DFT results

Formula	Symmetry	Case	Method	Remark	Result
orthorhombic titanium orthosilicate	Cmmm, No. 65	(010) biaxial strain, ε = -2.25%	rigid-ion Morse (force field)	-	strain energy 20.75 meV/atom; mean in-plane stress (negative in compression) -16.43 GPa
trigonal zinc sulfide	P3m1, No. 156	-2.4% strain applied along the [0001] axis	SevenNet-0 (machine-learned potential)	-	strain energy 3.786 meV/atom; longitudinal stress in uniaxial tension (+) or compression (−) -2.453 GPa
Ag2TaSbO6	R-3	+5.4% shear strain between [1-100] and [0001]	DFT (PBE)	-	strain energy 9.523 meV/atom; shear component of the stress tensor 4.586 GPa
monoclinic tantalum pentoxide	C2/m, No. 12	(001) biaxial strain, ε = -1%	optB88-vdW	-	strain energy 3.558 meV/atom; mean in-plane stress (negative in compression) -4.284 GPa
orthorhombic ordered Ge0.5Si0.5O2	Cmmm, No. 65	+1% strain applied along the [010] axis	PET-OMat-S (machine-learned potential)	-	strain energy 1.125 meV/atom; longitudinal stress in uniaxial tension (+) or compression (−) 4.031 GPa
AgCl6InRb2 double perovskite	Fm-3m, No. 225	(001)-plane biaxial strain: -1.5%, cell clamped out of plane	PET-OMat-S+D3(BJ) (machine-learned potential)	-	strain energy 2.924 meV/atom; mean in-plane stress (negative in compression) -1.190 GPa
trigonal ordered GaP0.5As0.5	P3m1, No. 156	(10-10) biaxial strain, ε = -3%	GFN1-xTB (tight binding)	-	strain energy 17.47 meV/atom; mean in-plane stress (negative in compression) -4.148 GPa
zinc chloride	-	atomically thin sheet, biaxially strained in plane by -1%	r²SCAN+D3(BJ)	-	strain energy 2.536 meV/atom; average in-plane stress σ_2D (+ tensile, − compressive) -0.683 N/m
monoclinic Ag3Au2PdSn2	Pm, No. 6	(010) biaxial strain, ε = -0.5%	PET-OMat-S (machine-learned potential)	-	strain energy 0.300 meV/atom; mean in-plane stress (negative in compression) -0.523 GPa
ordered W0.5Mo0.5S2	-	atomically thin sheet, biaxially strained in plane by -0.75%	CHGNet 0.3.0+D3(BJ) (machine-learned potential)	-	strain energy 1.335 meV/atom; average in-plane stress σ_2D (+ tensile, − compressive) -1.023 N/m
In3GaN4	P3m1	+2.4% biaxial strain in the (10-10) plane	DFT (PBEsol)	-	strain energy 12.45 meV/atom; mean in-plane stress (negative in compression) 5.788 GPa
orthorhombic CCu3Se	Pmmm, No. 47	+1% strain applied along the [100] axis	SevenNet-l3i5 (machine-learned potential)	-	strain energy 0.452 meV/atom; longitudinal stress in uniaxial tension (+) or compression (−) 1.005 GPa
rhombohedral B7N4P3	R3m, No. 160	(0001)-plane biaxial strain: +1.5%, cell clamped out of plane	GFN1-xTB (tight binding)	-	strain energy 6.484 meV/atom; mean in-plane stress (negative in compression) 7.873 GPa
orthorhombic aluminum niobate	Cmmm, No. 65	(001) biaxial strain, ε = -1%	PET-OMat-S (machine-learned potential)	-	strain energy 2.506 meV/atom; mean in-plane stress (negative in compression) -3.864 GPa
PdNiGeSi	Pm	+2.4% uniaxial strain along [100]	DFT (r2SCAN)	doubtful: the k-mesh, or the interpolation on it, may be too coarse	strain energy 1.586 meV/atom; longitudinal stress in uniaxial tension (+) or compression (−) 0.904 GPa
gallium selenide	-	atomically thin sheet, uniaxially strained in-plane by -3%, normal to a shortest lattice vector	MACE-MPA-0 (machine-learned potential)	-	strain energy 5.846 meV/atom; 2D uniaxial stress σ (positive in tension) -2.002 N/m